Simulation summary

Task: estimate the r²SCAN+U result for VFe2O5 in Cmc21.
Answer: density ρ 4.47 g/cc and ΔE vs. competing phases 44 meV atom⁻¹

Task: estimate the DFT-HSE06 result for Ag3BiI6 in C2/m.
Answer: computed band gap 2.1 eV

Q: What does DFT-r2SCAN give for SnCsH3 in R3m?
A: The net magnetic moment μ is 0.0 μB per atom.

Q: What does r²SCAN+rVV10 give for AuTeI in P21/c?
A: The net magnetic moment μ is 0.0 μB per atom.

Q: What does DFT-r2SCAN give for SnLaSbO6 in P312?
A: The formation energy from the elements is -2.4 eV atom⁻¹.

Q: What does r²SCAN+rVV10 give for Hg2ReO5H in P-1?
A: The density ρ is 7.54 g/cc, the ΔE vs. competing phases is 10 meV atom⁻¹ and the cohesive energy (E_coh) is 4.08 eV atom⁻¹.

Task: estimate the DFT-r2SCAN result for CuCo9Fe6 in Pm-3m.
Answer: average volume per atom 11 Å^3/atom

Q: What does r²SCAN linear response give for CoF3 in Cmmm?
A: The magnon band width W_mag (linear-response method) is 115 meV, the paramagnetic Curie temperature θp from linear-response theory is -632 K and the spin-wave velocity vsw from linear-response theory is 39.9 km s⁻¹.